Relaxed structures from a DFT study of interstitial Pd in Mg3CdTe4 (P-43m)

They can include metastable forms and reference structures, such as a clean host or a free molecule. Learned potentials proposed many of the starting structures, and made any amorphous part.

A periodic cell (Cd6Mg18PdTe24, charge +2), relaxed in r2SCAN+rVV10:
49
Lattice="6.4584 -6.4584 6.4584 6.4584 -6.4584 -6.4584 6.4584 12.9167 0" pbc="T T T"
Te 7.739 -4.721 -4.809
Te 8.089 1.503 -4.805
Te 11.241 4.841 -4.783
Mg 9.73 -0.184 -3.277
Mg 9.259 -6.381 -3.216
Mg 6.162 -3.083 -3.219
Mg 12.863 3.204 -3.232
Mg 9.696 6.513 -3.187
Mg 6.55 3.13 -3.112
Te 11.286 -4.816 -1.994
Te 11.203 -11.089 -1.694
Te 8.055 -1.708 -1.695
Te 11.34 1.446 -1.703
Te 14.707 -1.63 -1.559
Te 8.221 4.732 -1.624
Te 14.381 4.847 -1.569
Te 4.72 -4.712 -1.519
Te 4.803 1.649 -1.283
Cd 12.876 -6.443 -0.079
Mg 9.714 -3.233 -0.096
Cd 19.141 0.055 -0.071
Mg 9.926 3.196 -0.068
Mg 3.089 -3.076 0.009
Cd 12.993 -0.056 0.04
Cd 6.833 0.028 0.049
Mg 2.893 3.26 0.036
Mg 16.053 3.316 0.033
Cd 6.632 6.364 -0.03
Cd 6.405 -6.345 0.083
Mg 16.187 -3.314 0.088
Te 11.112 -7.855 1.619
Te 8.064 -4.656 1.648
Te 11.41 -1.829 1.616
Te 4.709 -1.232 1.623
Pd 4.825 1.636 1.608
Te 4.932 4.468 1.601
Te 8.454 1.595 1.667
Te 14.542 1.649 1.667
Te 11.314 4.844 1.676
Te 8.092 8.105 1.658
Mg 6.372 -3.032 3.178
Mg 9.935 -0.135 3.249
Mg 6.853 3.202 3.241
Mg 9.725 6.5 3.232
Mg 9.544 -6.32 3.348
Mg 12.89 3.2 3.275
Te 8.073 -1.546 4.754
Te 14.416 4.923 4.841
Te 11.353 1.532 4.934

A periodic cell (Cd6Mg18PdTe24, charge +2, atomic moments summing to 1.5 μB), relaxed in r2SCAN+rVV10:
49
Lattice="6.4584 -6.4584 6.4584 6.4584 -6.4584 -6.4584 6.4584 12.9167 0" pbc="T T T"
Te 8.209 -4.814 -4.85
Te 8.088 1.613 -4.832
Te 11.348 4.866 -4.805
Mg 9.7 -0.044 -3.269
Mg 6.457 -3.202 -3.245
Mg 6.49 3.222 -3.202
Mg 12.889 3.179 -3.227
Mg 9.726 6.482 -3.225
Mg 9.502 -6.592 -3.091
Mg 13.09 -3.131 -3.12
Te 11.261 -4.816 -1.813
Te 8.128 -1.664 -1.666
Te 8.145 4.805 -1.666
Te 11.316 -11.218 -1.614
Te 4.857 -4.794 -1.624
Te 11.273 1.556 -1.643
Te 14.645 -1.577 -1.542
Te 4.796 1.644 -1.517
Te 14.445 4.736 -1.526
Cd 6.563 -0.07 -0.062
Mg 3.097 3.378 -0.149
Cd 12.906 -6.427 -0.029
Mg 9.687 -3.245 -0.018
Cd 12.928 0.002 0.045
Mg 9.711 3.218 -0.045
Cd 6.545 6.426 -0.05
Mg 9.641 9.69 -0.043
Mg 16.205 -3.228 0.06
Mg 16.143 3.218 0.059
Cd 12.849 6.453 0.063
Te 11.292 -8.037 1.626
Te 8.087 -4.809 1.623
Te 11.295 -1.694 1.628
Te 4.737 -1.497 1.619
Pd 4.694 1.654 1.634
Te 8.049 1.65 1.634
Te 4.864 4.66 1.611
Te 8.102 8.075 1.643
Te 14.549 1.625 1.672
Te 11.236 4.786 1.669
Mg 9.655 -6.453 3.241
Mg 6.424 -3.196 3.17
Mg 9.731 -0.006 3.189
Mg 12.88 3.186 3.239
Mg 9.729 6.49 3.258
Te 8.01 -1.542 4.714
Te 14.538 4.806 4.778
Te 11.269 1.582 4.866
Cd 12.935 6.429 6.382

A periodic cell (Cd6Mg18PdTe24, charge +4), relaxed in r2SCAN+rVV10 with forces of up to 0.10 eV/Å left:
49
Lattice="6.4584 -6.4584 6.4584 6.4584 -6.4584 -6.4584 6.4584 12.9167 0" pbc="T T T"
Te 8.126 1.621 -4.784
Te 11.306 4.863 -4.7
Te 11.432 -1.941 -4.566
Te 7.994 -4.488 -4.522
Mg 5.785 -3.202 -3.278
Mg 9.675 -6.457 -3.219
Mg 9.689 -0.036 -3.208
Mg 12.922 3.219 -3.196
Mg 9.544 6.419 -3.224
Pd 9.672 -3.113 -3.014
Te 11.483 -4.629 -1.874
Te 7.798 -1.768 -1.791
Te 8.069 -8.037 -1.679
Te 4.742 1.624 -1.651
Te 11.308 1.56 -1.689
Te 11.346 -11.155 -1.61
Te 1.657 -1.654 -1.618
Te 8.047 4.689 -1.621
Te 14.764 -1.568 -1.531
Te 11.077 8.004 -1.546
Cd 6.803 6.739 -0.279
Mg 9.828 3.233 -0.069
Mg 16.017 3.214 -0.063
Mg 9.68 -3.229 -0.017
Cd 12.948 0 -0.038
Mg 3.218 3.244 -0.032
Cd 12.882 6.443 -0.036
Mg 16.242 -3.223 0.113
Mg 9.611 9.666 0.097
Cd 13.154 -6.682 0.221
Cd 6.227 0.227 0.206
Te 11.03 -7.903 1.478
Te 8.023 -4.76 1.531
Te 11.347 -1.709 1.532
Te 8.352 1.446 1.476
Te 14.519 1.629 1.621
Te 11.311 4.821 1.629
Te 4.79 -1.626 1.657
Te 8.094 8.051 1.758
Mg 9.506 -6.357 3.213
Mg 12.858 -3.277 3.211
Mg 6.507 -3.182 3.199
Mg 9.876 -0.101 3.208
Mg 7.146 3.186 3.185
Mg 12.912 3.221 3.211
Mg 9.836 6.487 3.253
Te 8.15 -1.603 4.794
Te 11.272 1.637 4.854
Cd 12.596 6.164 6.175

A periodic cell (Cd6Mg18PdTe24), relaxed in r2SCAN+rVV10:
49
Lattice="6.4584 -6.4584 6.4584 6.4584 -6.4584 -6.4584 6.4584 12.9167 0" pbc="T T T"
Te 7.982 -4.877 -4.879
Te 8.089 1.63 -4.817
Te 11.281 4.793 -4.84
Pd 10.024 -3.559 -3.557
Mg 9.713 -6.37 -3.257
Mg 12.827 -3.257 -3.252
Mg 9.716 6.462 -3.255
Mg 6.463 -3.248 -3.229
Mg 9.709 0.004 -3.236
Mg 12.928 3.227 -3.226
Te 8.13 -8.076 -1.678
Te 1.678 -1.676 -1.676
Te 14.536 -1.68 -1.671
Te 8.119 -1.65 -1.658
Te 8.138 4.786 -1.679
Te 4.832 1.629 -1.619
Te 11.295 1.633 -1.627
Te 11.289 8.082 -1.625
Te 11.333 -4.881 -1.52
Cd 6.579 6.518 -0.123
Mg 9.689 -9.683 -0.021
Cd 6.49 -6.481 -0.028
Mg 3.263 -3.227 0.02
Mg 9.698 -3.236 -0.002
Mg 16.128 -3.248 -0.014
Cd 6.476 -0.008 -0.002
Cd 12.938 -0.029 -0.031
Mg 9.696 3.208 0.017
Cd 13.029 -6.593 0.05
Mg 3.275 3.189 0.094
Te 11.273 -8.107 1.644
Te 8.086 -4.825 1.625
Te 4.836 -1.616 1.647
Te 11.283 -1.622 1.625
Te 8.082 1.634 1.646
Te 14.566 1.614 1.602
Te 11.301 4.821 1.619
Te 4.881 4.939 1.58
Te 8.111 8.095 1.635
Mg 9.7 -6.432 3.219
Mg 6.463 -3.232 3.226
Mg 12.891 -3.237 3.217
Mg 9.682 -0.005 3.225
Mg 12.93 3.209 3.191
Mg 9.679 6.423 3.217
Te 8.158 -1.702 4.826
Te 11.285 1.641 4.802
Te 11.268 8.082 4.797
Cd 12.86 6.344 6.333

A periodic cell (Cd6Mg18PdTe24, charge -2), relaxed in r2SCAN+rVV10:
49
Lattice="6.4584 -6.4584 6.4584 6.4584 -6.4584 -6.4584 6.4584 12.9167 0" pbc="T T T"
Te 8.155 1.609 -4.892
Te 11.306 4.746 -4.862
Te 7.924 -4.795 -4.766
Te 11.194 -1.472 -4.755
Pd 10.558 -4.103 -4.094
Mg 9.893 -6.489 -3.414
Mg 13 3.201 -3.275
Mg 9.701 6.387 -3.288
Mg 6.499 -3.119 -3.116
Mg 9.555 -0.019 -3.102
Te 4.846 1.613 -1.931
Te 8.188 -8.09 -1.735
Te 1.706 -1.664 -1.664
Te 14.55 -1.721 -1.71
Te 11.342 1.649 -1.701
Te 8.115 4.744 -1.682
Te 11.274 8.024 -1.713
Te 7.893 -1.44 -1.457
Te 11.235 -4.781 -1.447
Mg 9.722 -9.723 -0.075
Cd 6.532 -6.464 -0.114
Mg 16.181 -3.279 -0.075
Cd 12.952 -0.021 -0.1
Cd 12.948 -6.506 -0.03
Mg 9.575 -3.09 -0.039
Cd 0.06 -0.062 0.005
Mg 3.383 3.051 -0.021
Mg 9.802 3.223 -0.025
Cd 6.486 6.34 0
Mg 9.707 9.567 -0.032
Cd 5.602 0.856 0.838
Te 11.301 -8.171 1.575
Te 8.08 -4.842 1.574
Te 4.88 -1.928 1.601
Te 11.317 -1.583 1.573
Te 8.372 1.616 1.626
Te 14.591 1.596 1.573
Te 11.394 4.83 1.59
Te 8.121 7.991 1.613
Mg 9.705 -6.489 3.076
Mg 12.934 -3.248 3.061
Mg 6.471 3.056 3.072
Mg 12.982 3.2 3.195
Mg 9.726 6.37 3.206
Mg 6.508 -3.321 3.268
Mg 9.761 -0.045 3.27
Te 8.16 -1.71 4.847
Te 11.393 1.602 4.821
Te 11.305 7.984 4.823

A periodic cell (Cd6Mg18PdTe24, charge -1, atomic moments summing to 0.5 μB), relaxed in r2SCAN+rVV10:
49
Lattice="6.4584 -6.4584 6.4584 6.4584 -6.4584 -6.4584 6.4584 12.9167 0" pbc="T T T"
Te 8.155 1.589 -4.867
Te 11.311 4.758 -4.86
Te 7.986 -4.844 -4.82
Te 11.271 -1.532 -4.822
Pd 10.556 -4.102 -4.086
Mg 9.783 -6.523 -3.309
Mg 12.971 3.186 -3.266
Mg 9.724 6.416 -3.283
Mg 6.547 -3.149 -3.147
Mg 9.595 -0.083 -3.14
Te 4.834 1.626 -1.827
Te 8.137 -8.119 -1.682
Te 1.694 -1.676 -1.686
Te 14.571 -1.674 -1.662
Te 11.321 1.607 -1.696
Te 8.133 4.763 -1.697
Te 11.31 8.047 -1.703
Te 11.278 -4.823 -1.514
Te 7.912 -1.459 -1.478
Mg 9.725 -9.727 -0.054
Cd 6.502 -6.469 -0.063
Mg 16.177 -3.282 -0.052
Mg 9.592 -3.124 -0.091
Cd 12.936 -0.016 -0.053
Mg 3.303 3.137 -0.05
Mg 9.768 3.208 -0.051
Cd 6.53 6.401 -0.056
Mg 9.723 9.607 -0.051
Cd 12.965 -6.523 0
Cd 5.665 0.801 0.794
Te 11.315 -8.169 1.593
Te 8.123 -4.849 1.572
Te 4.853 -1.826 1.624
Te 11.309 -1.644 1.571
Te 8.281 1.635 1.637
Te 14.588 1.6 1.587
Te 11.345 4.809 1.592
Te 8.132 8.03 1.603
Mg 9.717 -6.5 3.122
Mg 12.951 -3.257 3.112
Mg 6.526 -3.304 3.225
Mg 9.752 -0.058 3.224
Mg 6.509 3.152 3.162
Mg 12.959 3.195 3.184
Mg 9.721 6.396 3.202
Te 8.135 -1.677 4.813
Te 11.352 1.598 4.798
Te 11.316 8.024 4.796
Cd 12.944 6.371 6.406

A periodic cell (Cd6Mg18PdTe24, charge +1, atomic moments summing to 0.7 μB), relaxed in r2SCAN+rVV10 with forces of up to 0.10 eV/Å left:
49
Lattice="6.4584 -6.4584 6.4584 6.4584 -6.4584 -6.4584 6.4584 12.9167 0" pbc="T T T"
Te 7.97 -4.848 -4.848
Te 11.309 -1.551 -4.836
Te 8.087 1.665 -4.832
Te 11.279 4.807 -4.829
Pd 9.998 -3.589 -3.599
Mg 9.745 -6.466 -3.254
Mg 6.384 -3.203 -3.218
Mg 9.684 0.062 -3.216
Mg 12.916 3.23 -3.228
Mg 9.695 6.463 -3.249
Te 8.108 -8.072 -1.68
Te 14.546 -1.659 -1.663
Te 8.113 -1.649 -1.681
Te 8.134 4.768 -1.664
Te 8.137 11.235 -1.663
Te 11.308 -4.837 -1.564
Te 4.848 1.599 -1.641
Te 11.299 1.641 -1.622
Te 11.275 8.076 -1.628
Cd 6.639 6.537 -0.121
Mg 3.248 -3.249 0.019
Mg 9.671 -3.208 0.031
Mg 16.147 -3.224 -0.018
Cd 6.485 -0.019 -0.007
Cd 12.94 -0.013 -0.025
Mg 3.305 3.184 0.002
Mg 9.713 3.213 0.028
Mg 16.123 3.229 -0.03
Cd 12.931 6.438 -0.021
Cd 13.078 -6.588 0.064
Te 11.254 -8.07 1.593
Te 8.083 -4.83 1.62
Te 4.851 -1.641 1.624
Te 11.288 -1.618 1.621
Te 8.1 1.61 1.636
Te 14.56 1.621 1.611
Te 11.309 4.817 1.634
Te 8.116 8.09 1.67
Mg 9.677 -6.441 3.215
Mg 6.457 -3.257 3.22
Mg 12.884 -3.223 3.219
Mg 9.702 -0.012 3.229
Mg 6.471 3.2 3.203
Mg 12.925 3.198 3.21
Mg 9.707 6.424 3.228
Te 8.144 -1.703 4.811
Te 11.286 1.614 4.837
Te 11.279 8.089 4.82
Cd 12.847 6.319 6.328

A periodic cell (Cd6Mg18PdTe24, charge +3, atomic moments summing to 0.7 μB), relaxed in r2SCAN+rVV10:
49
Lattice="6.4584 -6.4584 6.4584 6.4584 -6.4584 -6.4584 6.4584 12.9167 0" pbc="T T T"
Te 7.915 -4.742 -4.785
Te 8.16 1.626 -4.792
Te 11.306 4.843 -4.734
Te 11.299 -2.019 -4.522
Mg 9.598 -6.463 -3.267
Mg 6.094 -3.208 -3.268
Mg 9.681 -0.049 -3.162
Mg 12.927 3.235 -3.191
Mg 9.616 6.439 -3.22
Pd 9.47 -3.206 -3.08
Te 11.342 -4.608 -1.916
Te 7.815 -1.613 -1.665
Te 4.763 1.647 -1.661
Te 11.327 1.565 -1.676
Te 11.312 -11.185 -1.626
Te 8.061 -8.039 -1.636
Te 1.635 -1.619 -1.615
Te 8.089 4.709 -1.633
Te 11.153 8.071 -1.589
Te 14.727 -1.577 -1.534
Cd 6.836 6.749 -0.284
Mg 9.635 -3.164 -0.051
Cd 12.957 0.015 0.003
Mg 3.168 3.185 -0.041
Mg 9.816 3.211 -0.048
Mg 16.052 3.223 -0.041
Cd 12.877 6.489 -0.019
Mg 16.251 -3.228 0.073
Mg 9.641 9.701 0.052
Cd 13.169 -6.693 0.247
Cd 6.238 0.168 0.158
Te 11.11 -7.975 1.544
Te 11.346 -1.711 1.541
Te 8.297 1.481 1.51
Te 8.06 -4.757 1.552
Te 11.308 4.824 1.621
Te 4.773 -1.621 1.678
Te 14.537 1.644 1.654
Te 8.121 8.079 1.738
Mg 9.56 -6.376 3.213
Mg 12.89 -3.274 3.207
Mg 6.481 -3.199 3.2
Mg 9.844 -0.096 3.19
Mg 7.048 3.176 3.223
Mg 12.911 3.247 3.225
Mg 9.812 6.461 3.251
Te 8.132 -1.604 4.786
Te 11.284 1.614 4.837
Cd 12.729 6.326 6.321

A periodic cell (Cd6Mg18PdTe24, charge +3, atomic moments summing to 2 μB), relaxed in r2SCAN+rVV10:
49
Lattice="6.4584 -6.4584 6.4584 6.4584 -6.4584 -6.4584 6.4584 12.9167 0" pbc="T T T"
Te 8.105 -4.769 -4.81
Te 11.265 -1.676 -4.81
Te 11.279 4.841 -4.754
Mg 9.669 -6.577 -3.242
Mg 6.275 -3.225 -3.246
Pd 9.685 -3.225 -3.219
Mg 9.7 0.129 -3.246
Mg 12.916 3.228 -3.208
Mg 9.638 6.466 -3.208
Te 11.281 -4.799 -1.7
Te 8.092 -1.648 -1.703
Te 4.833 1.604 -1.686
Te 11.288 -11.223 -1.607
Te 1.657 -1.639 -1.606
Te 14.593 -1.61 -1.617
Te 11.313 1.623 -1.623
Te 8.097 4.765 -1.613
Te 14.525 4.83 -1.626
Te 11.251 8.068 -1.616
Mg 3.23 3.233 -0.147
Cd 6.651 6.61 -0.131
Mg 16.183 -3.186 0.013
Cd 12.952 0.007 0.003
Mg 9.763 3.244 0.002
Mg 16.074 3.213 0.002
Cd 12.885 6.439 0.002
Mg 9.657 9.639 0.01
Mg 9.685 -3.228 0.08
Cd 13.069 -6.605 0.151
Cd 6.304 0.147 0.165
Te 11.198 -8.054 1.595
Te 8.066 -4.829 1.605
Te 14.54 -4.766 1.611
Te 4.822 -1.69 1.618
Te 11.304 -1.629 1.607
Te 8.177 1.603 1.601
Te 14.531 1.635 1.663
Te 11.305 4.822 1.665
Te 8.105 8.08 1.71
Mg 9.621 -6.442 3.22
Mg 6.473 -3.255 3.216
Mg 12.899 -3.203 3.223
Mg 9.753 -0.012 3.221
Mg 6.638 3.235 3.213
Mg 12.913 3.222 3.256
Mg 9.748 6.456 3.254
Te 8.081 -1.604 4.766
Te 11.266 1.624 4.864
Cd 12.735 6.294 6.311

A periodic cell (Cd6Mg18PdTe24, charge +2, atomic moments summing to 1.4 μB), relaxed in r2SCAN+rVV10 with forces of up to 0.14 eV/Å left:
49
Lattice="6.4584 -6.4584 6.4584 6.4584 -6.4584 -6.4584 6.4584 12.9167 0" pbc="T T T"
Te 8.023 -4.84 -4.828
Te 11.253 -1.625 -4.836
Te 8.081 1.577 -4.839
Te 11.279 4.807 -4.811
Mg 6.514 3.164 -3.256
Mg 9.613 -6.434 -3.227
Mg 6.425 -3.258 -3.226
Mg 12.84 -3.228 -3.235
Mg 9.69 -0.01 -3.226
Mg 12.89 3.193 -3.23
Mg 9.693 6.412 -3.207
Te 14.553 -1.711 -1.656
Te 11.277 -4.878 -1.64
Te 8.108 -1.686 -1.648
Te 11.246 1.612 -1.597
Te 17.67 1.601 -1.609
Te 8.05 4.792 -1.642
Te 14.566 4.768 -1.633
Te 11.247 8.105 -1.612
Te 4.792 1.637 -1.535
Cd 12.768 6.273 -0.156
Mg 9.721 -3.286 -0.055
Cd 13.081 0.087 -0.143
Cd 12.904 -6.497 -0.01
Mg 16.146 -3.246 0.037
Mg 9.665 3.24 0.007
Cd 6.435 6.445 -0.018
Mg 9.599 9.69 -0.025
Cd 6.584 -0.18 0.108
Mg 16.106 3.175 0.052
Mg 3.129 3.27 0.074
Te 11.276 -8.12 1.618
Te 7.948 -4.77 1.632
Te 4.716 -1.607 1.604
Te 8.033 1.664 1.616
Te 8.051 8.078 1.614
Te 11.244 -1.602 1.671
Te 14.518 1.594 1.707
Te 11.251 4.817 1.669
Pd 9.974 -3.617 2.93
Mg 9.701 -6.475 3.138
Mg 9.629 6.464 3.22
Mg 6.271 -3.183 3.278
Mg 9.621 0.088 3.261
Mg 12.892 3.233 3.257
Te 8.089 -8.042 4.77
Te 8.063 -1.66 4.769
Te 11.264 1.638 4.836
Cd 12.883 6.425 6.437

A periodic cell (Cd6Mg18PdTe24, charge +2, atomic moments summing to 1.4 μB), relaxed in r2SCAN+rVV10:
49
Lattice="6.4584 -6.4584 6.4584 6.4584 -6.4584 -6.4584 6.4584 12.9167 0" pbc="T T T"
Te 11.257 4.856 -4.881
Te 8.121 -4.827 -4.815
Te 11.22 -1.596 -4.764
Mg 6.452 -3.235 -3.256
Mg 9.703 -6.471 -3.239
Mg 9.575 0.079 -3.163
Mg 12.819 3.343 -3.159
Mg 9.685 6.458 -3.243
Te 11.293 -4.817 -1.652
Te 8.118 4.793 -1.651
Te 11.33 8.03 -1.655
Te 8.111 -8.088 -1.641
Te 8.087 -1.672 -1.641
Te 14.477 -1.537 -1.575
Te 4.883 1.576 -1.639
Te 11.246 1.662 -1.624
Te 8.113 11.26 -1.593
Mg 3.364 -3.22 -0.089
Mg 3.216 3.102 -0.096
Cd 6.49 6.439 -0.136
Cd 6.518 -6.456 0.018
Cd 12.89 -6.479 -0.004
Mg 16.215 -3.295 0.006
Mg 9.683 -3.249 -0.008
Cd 6.455 -0.086 0.013
Cd 0.037 0.016 -0.009
Mg 9.668 3.233 0.043
Mg 16.148 3.223 -0.024
Cd 12.808 0.105 0.125
Te 11.276 -8.112 1.614
Te 14.529 -4.801 1.58
Te 11.269 -1.669 1.64
Te 8.118 1.563 1.618
Te 14.575 1.652 1.644
Te 11.334 4.787 1.616
Te 8.13 -4.842 1.655
Te 4.831 -1.691 1.676
Te 8.043 8.163 1.694
Pd 6.983 5.928 2.663
Mg 9.705 -6.496 3.233
Mg 6.503 -3.262 3.247
Mg 12.913 -3.243 3.22
Mg 9.685 -0.064 3.233
Mg 6.527 3.105 3.206
Mg 12.966 3.238 3.24
Mg 9.813 6.419 3.178
Te 11.292 1.617 4.789
Te 11.281 8.073 4.817
Te 8.107 -1.648 4.864

A periodic cell (Cd6Mg18PdTe24, charge +1, atomic moments summing to 0.7 μB), relaxed in r2SCAN+rVV10 with forces of up to 0.13 eV/Å left:
49
Lattice="6.4584 -6.4584 6.4584 6.4584 -6.4584 -6.4584 6.4584 12.9167 0" pbc="T T T"
Te 8.109 -4.822 -4.848
Te 8.129 1.608 -4.83
Te 11.261 4.79 -4.849
Mg 9.693 -6.467 -3.273
Mg 9.71 -0.049 -3.251
Mg 12.919 3.218 -3.274
Mg 6.517 -3.222 -3.245
Mg 6.509 3.194 -3.23
Mg 9.677 6.397 -3.248
Te 11.335 -4.878 -1.687
Te 14.559 -1.663 -1.668
Te 4.829 1.612 -1.674
Te 11.336 1.581 -1.677
Te 14.567 4.805 -1.695
Te 11.283 8.088 -1.709
Te 8.138 -1.679 -1.61
Te 17.69 1.683 -1.644
Te 8.125 4.789 -1.61
Cd 6.48 -6.439 -0.135
Mg 9.838 -3.244 -0.062
Mg 9.697 3.097 -0.068
Mg 9.654 -9.649 0.027
Cd 12.968 -6.472 -0.014
Mg 3.269 -3.268 -0.048
Mg 16.145 -3.263 -0.039
Cd 6.481 -0.007 -0.046
Cd 12.938 -0.049 -0.013
Mg 3.239 3.206 -0.042
Cd 6.44 6.436 -0.046
Cd 19.267 0.085 0.056
Te 11.329 -8.108 1.618
Te 8.086 -4.762 1.635
Te 11.331 -1.671 1.646
Te 4.807 -1.628 1.564
Te 8.106 1.596 1.617
Te 14.576 1.591 1.613
Te 4.833 4.793 1.591
Te 11.202 4.853 1.615
Te 8.077 8.106 1.554
Pd 13.479 5.875 2.54
Mg 9.748 -6.525 3.208
Mg 6.403 -3.181 3.236
Mg 9.7 -0.04 3.196
Mg 6.476 3.218 3.18
Mg 12.967 3.161 3.197
Mg 9.622 6.516 3.243
Te 8.109 -1.654 4.795
Te 11.284 1.623 4.768
Te 14.461 4.898 4.845

A periodic cell (Cd6Mg18PdTe24), relaxed in r2SCAN+rVV10 with forces of up to 0.20 eV/Å left:
49
Lattice="6.4584 -6.4584 6.4584 6.4584 -6.4584 -6.4584 6.4584 12.9167 0" pbc="T T T"
Te 8.146 1.672 -4.871
Te 8.13 -4.776 -4.833
Te 11.307 4.85 -4.848
Mg 9.713 -6.436 -3.254
Mg 6.478 -3.178 -3.261
Mg 9.71 0.006 -3.277
Mg 12.932 3.239 -3.266
Mg 9.717 6.477 -3.254
Te 8.118 -8.086 -1.675
Te 4.84 -4.777 -1.672
Te 8.115 -1.6 -1.657
Te 11.298 1.641 -1.677
Te 4.856 1.659 -1.663
Te 8.107 4.833 -1.688
Te 11.299 -4.81 -1.648
Te 14.467 -1.565 -1.606
Cd 6.561 -6.351 -0.085
Mg 16.19 -3.18 -0.074
Mg 9.684 3.226 -0.061
Mg 9.702 -9.664 -0.014
Cd 12.954 -6.429 -0.019
Mg 3.236 -3.205 -0.025
Mg 9.714 -3.193 -0.034
Cd 0.031 0.048 0.004
Cd 6.485 0.033 -0.009
Mg 3.25 3.251 -0.05
Cd 12.899 0.148 0.105
Cd 6.595 6.425 0.083
Te 11.304 4.861 1.479
Te 11.298 -8.055 1.604
Te 8.133 -4.774 1.632
Te 4.836 -1.609 1.605
Te 11.294 -1.61 1.619
Te 8.127 1.676 1.635
Te 4.848 4.818 1.608
Te 14.572 1.733 1.696
Te 8.182 8.103 1.675
Mg 9.713 -6.437 3.216
Mg 6.455 -3.201 3.211
Mg 12.941 -3.224 3.173
Mg 9.711 0.032 3.224
Mg 6.482 3.25 3.234
Mg 12.858 3.323 3.26
Mg 9.768 6.395 3.256
Pd 10.125 3.68 3.667
Te 8.108 -8.047 4.817
Te 4.845 -4.796 4.816
Te 8.104 -1.614 4.791
Te 11.34 1.563 4.849

A periodic cell (Cd6Mg18PdTe24), relaxed in r2SCAN+rVV10 with forces of up to 0.14 eV/Å left:
49
Lattice="6.4584 -6.4584 6.4584 6.4584 -6.4584 -6.4584 6.4584 12.9167 0" pbc="T T T"
Te 8.052 -4.862 -4.866
Te 8.112 1.625 -4.789
Te 11.266 4.806 -4.817
Mg 9.68 -6.377 -3.217
Pd 9.707 -3.25 -3.221
Mg 6.536 -3.23 -3.221
Mg 12.826 -3.224 -3.217
Mg 9.699 -0.064 -3.219
Mg 12.916 3.229 -3.211
Mg 9.704 6.481 -3.23
Te 8.117 4.808 -1.658
Te 8.104 -8.076 -1.645
Te 11.325 -4.871 -1.578
Te 4.846 -4.801 -1.643
Te 14.529 -1.655 -1.644
Te 8.064 -1.592 -1.596
Te 11.275 1.62 -1.635
Te 4.799 1.663 -1.625
Mg 9.687 -3.231 -0.067
Cd 6.536 6.525 -0.081
Mg 9.685 -9.67 0.003
Cd 6.463 -6.453 -0.009
Mg 3.252 -3.222 0.004
Mg 16.123 -3.238 -0.002
Cd 12.917 -0.007 -0.002
Mg 9.688 3.213 0.007
Cd 12.994 -6.541 0.075
Cd 6.392 0.069 0.067
Mg 3.232 3.229 0.077
Te 8.103 -4.809 1.612
Te 11.269 -1.648 1.613
Te 14.556 1.635 1.627
Te 11.279 4.83 1.623
Te 4.859 4.873 1.591
Te 8.108 8.109 1.645
Te 11.288 -8.115 1.671
Te 4.799 -1.618 1.67
Te 8.076 1.665 1.671
Mg 9.688 -6.438 3.22
Mg 6.47 -3.225 3.218
Mg 12.901 -3.228 3.221
Mg 9.682 -0.014 3.214
Mg 12.914 3.23 3.206
Mg 9.674 6.439 3.231
Te 8.11 -8.111 4.801
Te 8.123 -1.665 4.829
Te 11.265 1.645 4.801
Te 11.263 8.11 4.802
Cd 12.845 6.387 6.378

A periodic cell (Cd6Mg18PdTe24, charge -1, atomic moments summing to 0.4 μB), relaxed in r2SCAN+rVV10:
49
Lattice="6.4584 -6.4584 6.4584 6.4584 -6.4584 -6.4584 6.4584 12.9167 0" pbc="T T T"
Cd 12.893 6.369 -6.367
Te 8.079 -4.862 -4.794
Te 11.283 -1.62 -4.842
Te 8.067 1.603 -4.838
Te 11.205 4.77 -4.775
Mg 9.597 6.535 -3.301
Mg 9.676 -0.018 -3.236
Mg 12.85 3.169 -3.211
Mg 9.624 -6.53 -3.142
Mg 6.455 -3.305 -3.148
Pd 12.01 -7.391 -2.306
Te 11.245 -4.717 -1.654
Te 8.101 4.833 -1.654
Te 8.117 -1.666 -1.631
Te 14.508 -1.645 -1.606
Te 11.254 1.572 -1.603
Te 4.805 1.678 -1.638
Te 14.393 4.801 -1.619
Te 11.242 8.035 -1.589
Te 8.054 11.243 -1.59
Mg 10.484 -8.905 -0.762
Cd 6.462 0.009 -0.083
Mg 16.124 -3.252 -0.022
Mg 3.205 3.209 0.047
Mg 9.682 3.223 -0.014
Cd 6.454 6.459 -0.029
Mg 9.672 9.663 0.019
Cd 12.812 -6.542 0.124
Mg 9.686 -3.213 0.065
Cd 13.028 0.103 0.102
Cd 12.859 6.431 0.077
Te 14.725 1.798 1.488
Te 4.846 -1.609 1.558
Te 11.322 -1.596 1.622
Te 8.073 1.632 1.617
Te 8.072 -4.831 1.655
Te 11.254 4.763 1.682
Te 8.076 8.069 1.659
Te 11.23 -8.145 1.843
Mg 12.915 -3.216 3.216
Mg 9.719 0.025 3.206
Mg 13.013 3.146 3.155
Mg 6.454 3.249 3.216
Mg 9.651 6.401 3.247
Mg 9.623 -6.452 3.311
Mg 6.405 -3.297 3.305
Te 8.201 -1.637 4.8
Te 11.308 1.658 4.803
Te 11.291 7.926 4.846
